| crystal | space group | case | functional | remark | Np↑ − Np↓ in the atom's PAW sphere [electrons] |
|---|---|---|---|---|---|
| monoclinic HfO2 | P21/c, no. 14 | (Al(Hf) + Cu(i)) complex, charge +3, spin 1/2, about C1 symmetry, nucleus: O with 1 Cu at 1.80 Å, 1 Al at 2.18 Å and 2 Hf at 2.23 to 2.36 Å, 2.61 Å from the atom with the most spin | hybrid DFT (HSE06) | - | 0.025 |
| α-Al2O3 | R-3c, no. 167 | (C(Al) + Mg(Al)) complex, charge +3, spin 3/2, about C1 symmetry, nucleus: O with 3 Al at 1.88 to 2.02 Å, with the most spin | hybrid DFT (HSE06) | the ground state is unsure | 0.640 |
| alpha-quartz SiO2 | - | (F(O) + S(O)) complex, charge 0, spin 1/2, about C1 symmetry, nucleus: O with 2 Si at 1.60 to 1.61 Å, 2.97 Å from the atom with the most spin | hybrid DFT (HSE06) | this charge is never the stable one | 0.030 |
| rutile TiO2 | - | Mn(Ti) defect, charge +1, spin 2, about C1 symmetry, nucleus: O with 3 Ti at 1.94 to 1.99 Å, 4.13 Å from the atom with the most spin, mean of 4 alike | hybrid DFT (HSE06) | a lower, rearranged state exists | 0.019 |
| c-BN | - | vanadium on the B site, charge -1, spin 3/2, about C3v symmetry, nucleus: N with 4 B at 1.53 to 1.57 Å, 4.03 Å from the atom with the most spin, mean of 3 alike | hybrid DFT (HSE06) | - | 0.004 |
| alpha-quartz GeO2 | P3121 | Ti on Ge's site, charge +1, spin 1/2, about C1 symmetry, nucleus: O with 1 Ge at 1.76 Å and 1 Ti at 1.77 Å, 2.89 Å from the atom with the most spin | hybrid DFT (HSE06) | a lower, rearranged state exists | 0.059 |
| wurtzite GaN | - | (Li(Ga) + Li(i)) complex, charge 0, spin 1/2, about Cs symmetry, nucleus: N with 3 Ga at 1.94 to 1.97 Å and 1 Li at 1.96 Å, with the most spin | hybrid DFT (HSE06) | - | 0.501 |
| rock-salt MgO | - | (Li(Mg) + N(O)) complex, charge +3, spin 1/2, about Cs symmetry, nucleus: O with 1 N at 1.36 Å and 4 Mg at 2.13 to 2.41 Å, 1.36 Å from the atom with the most spin, mean of 2 alike | hybrid DFT (HSE06) | - | 0.121 |
| monoclinic ZrO2 | P21/c, no. 14 | (Al(Zr) + Va(O)) complex, charge 0, spin 1/2, on the O site with 3 Zr at a mean 2.09 Å, about C1 symmetry, nucleus: O with 1 Al at 1.85 Å and 2 Zr at 2.05 to 2.17 Å, 4.1 Å from the atom with the most spin | hybrid DFT (HSE06) | - | 0.005 |
| sinoite (Si2N2O) | - | (N(O) + O(N)) complex, charge +1, spin 1/2, about C1 symmetry, nucleus: N with 3 Si at 1.70 to 1.74 Å, 2.68 Å from the atom with the most spin | hybrid DFT (HSE06) | - | 0.039 |
| bixbyite In2O3 | - | Ag(In) defect, charge +1, spin 1/2, on the In site with 6 O at a mean 2.18 Å, about Ci symmetry, nucleus: O with 1 Ag at 2.04 Å and 3 In at 2.21 to 2.26 Å, 2.04 Å from the atom with the most spin, mean of 4 alike | hybrid DFT (HSE06) | - | 0.032 |
| β-Ga2O3 | - | (Li(Ga) + N(O)) complex, charge +1, spin 1, on the Ga site with 4 O at a mean 1.84 Å and the O site with 3 Ga at a mean 1.91 Å, about C1 symmetry, nucleus: O with 1 N at 1.27 Å, 1 Li at 1.92 Å and 1 Ga at 1.99 Å, 1.27 Å from the atom with the most spin | hybrid DFT (HSE06) | - | 0.302 |
| HfSiO4 | I41/amd, no. 141 | Cu(Hf) defect, charge 0, spin 3/2, about Cs symmetry, nucleus: O with 1 Si at 1.67 Å and 1 Hf at 2.15 Å, 2.88 Å from the atom with the most spin | hybrid DFT (HSE06) | a lower, rearranged state exists; the ground state is unsure | 0.613 |
| wurtzite AlN | P63mc | O on N's site next to O on N's site, charge +1, spin 1/2, about Cs symmetry, nucleus: N with 4 Al at 1.88 to 1.89 Å, 1.88 Å from the atom with the most spin | hybrid DFT (HSE06) | this charge is never the stable one | 0.023 |
| cubic Y2O3 | Ia-3 | Ge on Y's site next to N on O's site, charge -1, spin 1/2, on the Y site with 6 O at a mean 2.28 Å, about C1 symmetry, nucleus: O with 1 Ge at 1.95 Å and 3 Y at 2.31 to 2.48 Å, 1.95 Å from the atom with the most spin | hybrid DFT (HSE06) | this charge is never the stable one | 0.074 |
| tetragonal SrTiO3 | - | Co(Ti) defect, charge -1, spin 2, about C1 symmetry, nucleus: O with 1 Ti at 1.87 Å, 1 Co at 2.01 Å and 4 Sr at 2.68 to 2.80 Å, 2.01 Å from the atom with the most spin, mean of 4 alike | hybrid DFT (HSE06) | the ground state is unsure; some of the distortion may be the host's own | 0.071 |